| compound | space group | case | method | remark | result |
|---|---|---|---|---|---|
| melt-quenched amorphous InGaZnO4 (quench rate 270 K/ps) | - | In atom (bonded to 5 O; 2.84 Å from the defect) at interstitial H (charge -1; as a hydroxyl; nearest metals Zn at 2.4 Å, Zn at 2.5 Å, In at 2.7 Å, In at 2.8 Å and Ga at 3.2 Å) | HSE06 on r2SCAN geometries | such values missed their lab check, which had only other elements; a learned potential made the glass; metals trap two of the electrons, and in HSE06 such forms are almost never as stable as charge +1 | quadrupole coupling C_Q of ¹¹⁵In -166 MHz |
| polar orthorhombic hafnium dioxide | Pca21, No. 29 | V_O center, on the O site with 4 Hf neighbours at a mean 2.18 Å, net spin 1 μB at charge -1 and 0 μB at charge -2 | r²SCAN | such barriers missed their lab check, and real ones can be far lower | classical capture barrier from the configuration-coordinate curves (electron capture at charge -1) 0.07 eV; Marcus capture barrier (electron capture at charge -1) 0.07 eV |
| OH-terminated α-cristobalite SiO2(101), 4.9 single SiOH/nm² | - | reaction O-SiMe3* + SiH2Cl2 → O-SiH2Cl* + SiMe3Cl (inhibitor's displacement; following O-H* + SiMe3(NMe2) → O-SiMe3* + HNMe2; the grafted Si is bonded to one O of the surface), 1.63 nm² cell | transition-state theory on HSE06-D3(BJ)//r2SCAN+rVV10 | not checked against measurements | log10 of the rate constant of crossing the barrier in s⁻¹ (from the adsorbed state, 300 °C) -9.7; log10 of the rate constant of crossing the barrier in s⁻¹ (from the adsorbed state, 400 °C) -6.7 |
| Ge-H oxidation of GeH(GeH3)2-H (Ge cluster model) by H2O2(aq) | - | 1 further explicit water, etchant at 1 mol/L, one-step oxidation | LC-ωPBE-D3(BJ)/SMD//B3LYP-D4 | this method missed its lab check; the change with temperature is unreliable; B3LYP-D4 and ωB97M-V disagree, so the saddle may be misplaced; ωB97M-V's barriers for Ge and SiGe are far above those from measured etch rates | log10 of the Eyring rate per bond in s⁻¹ (80 °C, 1 mol/L of etchant) -16.0 |
| diamond cubic Si | Fd-3m | Sn on Si's site next to a vacancy of Si, net spin 2 μB at charge 0 and 1 μB at charge -1 | r2SCAN + one-dimensional multiphonon theory with HSE06 coupling | it has rearranged away from the named sites; the spin is unsure; other routes probably dominate; such values missed their lab check badly, and real capture can be far faster | direct multiphonon capture cross-section at 300 K (electron capture at charge 0) 2e-20 cm² |
| gaseous CoH(chd) | - | name: (1,3-cyclohexadiene)hydridocobalt | B2GP-PLYP-D3(BJ)//ωB97X-D3(BJ) | not checked against measurements; spin-contaminated; a ground state's spin is unsure | adiabatic electron affinity 0.66 eV |
| a-In–Ga–Zn–O with cation ratio In:Ga:Zn = 3:1:2 | - | In atom (bonded to 6 O; 3.29 Å from the defect) at an O vacancy (charge 0; the missing O was bonded to 2 In and 1 Ga; nearest metals In at 1.7 Å, In at 1.9 Å, Ga at 2.3 Å, In at 3.3 Å and In at 3.7 Å) | LAK on r2SCAN geometries | such values missed their lab check, which had only other elements; a learned potential made the glass; it may ionize in a larger cell | quadrupole coupling C_Q of ¹¹⁵In -116 MHz |
| hydroxylated monoclinic ZrO2(-111), with 4.5 bridging OH per nm² | - | reaction O-H* + HfCl4 → O-HfCl3* + HCl at a full inhibitor layer of butanal (bound by butanal + H* → C4H9O*; 3.0 per nm²), 1.33 nm² cell, gas at 10 Pa | transition-state theory on r2SCAN+rVV10 | not checked against measurements; a lower path may exist; from a constrained structure, not a true saddle; other bonds change too; the top may be a constrained point on the way into the layer; with estimated vibrations | log10 of the net rate per site in s⁻¹, ignoring competing reactions (150 °C) -3.2; log10 of the net rate per site in s⁻¹, ignoring competing reactions (250 °C) 0.0; log10 of the net rate per site in s⁻¹, ignoring competing reactions (350 °C) 0.7 |
| interstitial C at the asymmetric 35.4° grain boundary (1 -4 1)/(-11 -4 5) (Σ27) in fcc Cu | - | site ranked 10 of 65 from the most stable by a learned potential, 1.23 solute atoms per nm² | PBEsol | not checked against measurements | segregation energy from its most stable site in bulk Cu (negative if bound) -0.79 eV |
| RuH(PF2)(PF3)* dissociation to Ru(PF2)(PF3)* + H* at the (0001) surface of ruthenium | - | - | rev-vdW-DF2 | this method puts whole depositions too far uphill | reaction energy (each species adsorbed separately) -0.20 eV |
| initially clean diamond(100)-(2×1) with symmetric dimers after adsorption of 4.0 H atoms per nm² | - | 1.01 nm² cell | r2SCAN+rVV10 | from a provisional projection; r2SCAN+rVV10's magnetism here may be an artefact | mean ICOHP of the intact back bonds to C before the modification (surface C bonded to 1 H of the added atoms) -12.84 eV; mean ICOHP of the intact back bonds to C after the modification (surface C bonded to 1 H of the added atoms) -10.18 eV |
| the Ti adatom on Al-terminated Cmmm Al2Ti(001) | - | ideal cut, lowest-energy termination, with the a axis shorter than b | PBEsol | the same calculation in r2SCAN missed its lab check on pure metals' adatoms; its lowest form is Ti on Al's site plus Al adatom; this ideal face wouldn't be stable in equilibrium | migration barrier (along [100]) 1.19 eV; activation energy of diffusion, formation plus migration (along [100], stoichiometric crystal at 300 °C) 2.15 eV; saddle-point energy relative to the unreconstructed defect (along [100]) 0.21 eV; migration barrier (across [100]) 1.95 eV; activation energy of diffusion, formation plus migration (across [100], stoichiometric crystal at 300 °C) 2.90 eV; saddle-point energy relative to the unreconstructed defect (across [100]) 0.97 eV |
| SnO2 (P42/mnm) heavily doped with Ti to 1.1×10²¹ cm⁻³ (4.17% substitution of Sn) | - | periodic array of neutral dopants, at the undoped r2SCAN lattice, no spin-orbit coupling | TASK on r2SCAN geometries | not checked against measurements | dopant scattering potential for electrons (rms matrix element times cell volume, between states 0.65 Å⁻¹ apart and 1.50 eV from the band edge) 90 eV Å³ |
| non-crystalline Al2O3 with 7.2 surface OH groups per square nanometer | - | reaction O-[C3H9Si]* + MoO2Cl2 → O-MoOCl2(O[C3H9Si])* at a full inhibitor layer of (diethylamino)trimethylsilane (bound by SiMe3(NEt2) + H* → SiC3H9* + C4H11N; 2.7 per nm²), 1.11 nm² cell, gas at 10 Pa | transition-state theory on ωB97M-V//r2SCAN+rVV10 | not checked against measurements; one patch of a glass that a learned potential made; the slab has a lower form; with estimated vibrations | log10 of the rate constant of the reaction from the adsorbed state in s⁻¹ (400 °C) 2.0 |
| O_i in a-In-Zn-O (In:Zn = 1:5) | - | at a site where it rests at charge 0 as a peroxide ion, with O bonded to Zn at 1.96 Å, Zn at 2.01 Å, Zn at 2.17 Å, and O bonded to Zn at 2.05 Å, In at 2.20 Å | r²SCAN | a learned potential made the glass; not checked against measurements, and a related check on crystals missed; a single hole may be bound too weakly; one site in one model; a lower form of another sort isn't counted | effective correlation energy U -0.22 eV |
| a-In–Ga–Zn–O with cation ratio In:Ga:Zn = 5:1:3 | - | O atom (bonded to 2 In and 2 Zn at 1.98 to 2.17 Å), defect-free, quenched sample 2 | r2SCAN with semicore states | such values missed their lab check; a learned potential made the glass | quadrupole coupling C_Q of ¹⁷O -0.75 MHz |
| the reaction MoOCl4(g) + 4/3 (CH3)2NNH2(g) → Mo(s) + 4/3 CH3NCH2(g) + 2/3 N2(g) + 1/2 O2(g) + 4 HCl(g) | - | - | RPBE//rev-vdW-DF2 | this method missed its lab check, putting depositions too far uphill | electronic reaction energy 3.32 eV; reaction free energy with each gas at 1 bar (200 °C) -0.07 eV; reaction free energy with each gas at 1 bar (300 °C) -0.66 eV; reaction free energy with each gas at 1 bar (400 °C) -1.26 eV |